1. SbO2H5F6 (P-1): r2SCAN+rVV10 1s orbital population per H atom (occupied states) 0.4, mean energy of the filled hydrogen 1s states measured from the valence band edge -6.09 eV, 2p orbital population per F atom (occupied states) 5.6, mean energy of the filled fluorine 2p states measured from the valence band edge -2.05 eV